DFT results

At the r²SCAN level, an O atom (bonded to 3 In and 1 Zn; 3.27 Å from the defect) at an O vacancy with one H 2.9 Å away (charge -1; as H on metal; the missing O was bonded to 2 In, 1 Ga and 1 Zn; the metals nearest to the vacant site are Ga at 1.6 Å, In at 1.9 Å, Zn at 2.3 Å, In at 2.3 Å and Zn at 3.0 Å) in non-crystalline In–Ga–Zn oxide with [In]:[Ga]:[Zn] = 2:1:1 (remark: such values missed their lab check; a learned potential made the glass; it may ionize in a larger cell; metals trap two of the electrons, and in HSE06 such forms are almost never as stable as charge +1) shows a ¹⁷O quadrupole coupling C_Q (eQV_zz/h) of 1.12 MHz and an EFG tensor asymmetry of 0.87.